First-principles data

| Crystal | Symmetry | Functional | Shear modulus μ [GPa] | E-modulus [GPa] | ν | D_calc [g cm⁻³] | Hydrostatic bulk modulus [GPa] | Universal elastic anisotropy index | experiment |
|---|---|---|---|---|---|---|---|---|---|
| InZn4La5 | P4/mmm, No. 123 | r2SCAN | 24.4 | 62.9 | 0.29 | 6.51 | 49.2 | 1.1 | - |
| RhCoSc2 | P4/mmm, No. 123 | r2SCAN | 66.5 | 169 | 0.27 | 6.52 | 123 | 0.05 | - |
| LaAu4Zn2 | I4/mmm | r2SCAN | 26.3 | 73.3 | 0.39 | 13.2 | 112 | 0.99 | - |
| ZnMnSb | P2_1/m, No. 11 | r2SCAN | 37.1 | 91.7 | 0.24 | 7.09 | 55.9 | 0.33 | ZnMnSb (ZrSiSe type, P4/nmm): density 7.11 g/cm³ (refined occupancies Mn 0.889, Zn 0.942, X-ray diffraction) |
| In4CuPd2 | R-3m, No. 166 | r2SCAN | 14.2 | 40.4 | 0.42 | 8.44 | 84.2 | 3.5 | - |
| MgNi2As2 | C2/m | r2SCAN | 33.8 | 91.8 | 0.36 | 6.30 | 109 | 1.6 | - |
| FeNi3BaO8 | C2/m, No. 12 | r2SCAN+U | 43.5 | 113 | 0.30 | 4.58 | 91.8 | 3.6 | - |
| VTa2C3 | C2/m, No. 12 | r2SCAN | 219 | 527 | 0.20 | 11.8 | 296 | 0.07 | - |
| Rh9WTi2 | P4/mmm, No. 123 | r2SCAN | 158 | 397 | 0.25 | 11.9 | 269 | 0.34 | - |
| Ir9FeHf2 | P4/mmm, No. 123 | r2SCAN | 161 | 410 | 0.27 | 20 | 302 | 0.59 | - |
| YbCu2 | Imma | r2SCAN | 33.2 | 87.2 | 0.31 | 9.57 | 77.2 | 0.23 | - |
| NbZnGa2 | I-4m2 | r2SCAN | 85.7 | 212 | 0.23 | 7.92 | 132 | 1.2 | - |
| MoZnN2 | P6_3mc, No. 186 | r2SCAN | 125 | 323 | 0.29 | 7.49 | 253 | 1.3 | - |
| Sc4SnAsTe2 | P2/m | r2SCAN | 43.9 | 109 | 0.24 | 5.36 | 70.2 | 0.59 | - |
| RhScCa2O6 | P2_1/c, No. 14 | r2SCAN | 79.7 | 206 | 0.29 | 4.57 | 167 | 0.16 | - |
| PtHfGe | Pnma, No. 62 | r2SCAN | 87.1 | 227 | 0.30 | 14.7 | 190 | 0.12 | - |
| Ni4TiGe | C2/m, No. 12 | r2SCAN | 61.9 | 168 | 0.36 | 8.44 | 202 | 2.5 | - |
| Tm15S22 | C2/m, No. 12 | r2SCAN | 37.1 | 96.8 | 0.30 | 6.55 | 82.3 | 0.31 | - |
| Cr2MnSe2S2 | F-43m, No. 216 | r2SCAN | 33.1 | 87.1 | 0.32 | 4.53 | 79.1 | 0.26 | - |
| Zn3MgSc2 | P-3m1, No. 164 | r2SCAN | 41.7 | 106 | 0.27 | 4.80 | 75.4 | 1.8 | - |
| Al4Ti2Zr3 | C2/m, No. 12 | r2SCAN | 66.5 | 165 | 0.24 | 4.69 | 105 | 0.62 | - |
| ZnTiNb2O8 | P2 | r2SCAN | 63.3 | 169 | 0.34 | 5.35 | 171 | 0.52 | - |
| LaMg3 | P63/mmc | r2SCAN | 15.2 | 39.9 | 0.32 | 3.19 | 36.4 | 0.51 | - |
| BaGeSiS4 | P2_1/m, No. 11 | r2SCAN+rVV10 | 14.4 | 37.3 | 0.29 | 3.42 | 28.1 | 3.8 | - |
| NbTi3 | Pmmn, No. 59 | r2SCAN | 28.8 | 80.4 | 0.39 | 5.63 | 127 | 5.5 | - |
| MnVAs2 | Pnnm, No. 58 | r2SCAN | 61.2 | 146 | 0.20 | 6.25 | 79.6 | 0.49 | - |
| AlAs | P42/mnm | r2SCAN | 29.7 | 77.8 | 0.31 | 3.53 | 67.8 | 0.56 | AlAs (F-43m): shear modulus 42.4 GPa, Young's modulus 116 GPa, Poisson's ratio 0.27; AlAs (zincblende, F-43m): density 3.76 g/cm³, bulk modulus 77 GPa |
| GaV3C2 | P6_3/mmc, No. 194 | r2SCAN | 151 | 368 | 0.22 | 6.31 | 215 | 0.06 | - |
| Bi5Gd9O5 | P4/n, No. 85 | r2SCAN | 37.8 | 97.1 | 0.28 | 9.16 | 74.8 | 1.3 | - |
| Ti2Ta4Nb | P-1 | r2SCAN | 49.1 | 134 | 0.37 | 12.2 | 168 | 0.28 | - |
| tantalum(IV) oxide (TaO2) | Pbca, No. 61 | r2SCAN | 103 | 268 | 0.30 | 10.2 | 216 | 1.2 | TaO2 (tetragonal, P42/mnm): density 10 g/cm³ (298 K) |
| ScLiCs2Cl6 | R-3m, No. 166 | r2SCAN+rVV10 | 14.3 | 35.8 | 0.25 | 3.28 | 24.2 | 0.11 | - |